Computed values

TiRu4SiGe2 (Pmmm) by DFT (LDA) (remark: doubtful: it includes the strain energy of another functional's geometry) → energy of mixing ΔE_mix (reference states: TiRu4Si3 and TiRu4Ge3, both in space group Pmmm) 13.19 meV atom⁻¹